cubic lead titanate by DFT (PBEsol) → calculated minimum direct energy gap 1.560 eV